Computed values

compound	symmetry	functional	ΔH<sub>f</sub> [eV atom⁻¹]
LiBC	P63/mmc	r2SCAN+rVV10	-0.45
YZn<sub>8</sub>Sc<sub>15</sub>O<sub>32</sub>	R-3m	HSE06 hybrid DFT	-3.06
SrSn2P2	R-3m	r2SCAN meta-GGA	-0.60
zirconium monosulfide (ZrS)	P6<sub>3</sub>/mmc	r2SCAN+rVV10	-1.80